With harmonic transition-state theory on r2SCAN+rVV10//rev-vdW-DF2, we obtain for the reaction tmm* → CH2C(CH)CH2* + H* on Mo(111) (tmm: trimethylenemethane) (remark: the same calculation in rev-vdW-DF2 missed its lab check on barriers) a log10 of the forward rate constant in s⁻¹ (200 °C) of 4.4, a log10 of the forward rate constant in s⁻¹ (300 °C) of 5.9, a log10 of the forward rate constant in s⁻¹ (400 °C) of 6.9 and a log10 of the backward rate constant in s⁻¹ (300 °C, per site at unit coverages) of 4.7.
With harmonic transition-state theory on r2SCAN+rVV10//rev-vdW-DF2, we obtain for Ru(CO)4* dissociation into Ru(CO)3* and CO* on Ru(0001) (remark: the same calculation in rev-vdW-DF2 missed its lab check on barriers; it probably has a faster way to split; an earlier saddle may be higher) a log10 of the forward rate constant in s⁻¹ (200 °C) of 9.8, a log10 of the forward rate constant in s⁻¹ (300 °C) of 10.5, a log10 of the forward rate constant in s⁻¹ (400 °C) of 11.0, a log10 of the backward rate constant in s⁻¹ (300 °C, per site at unit coverages) of 5.8 and a log10 of the reaction probability per collision from the gas (300 °C) of 0.0.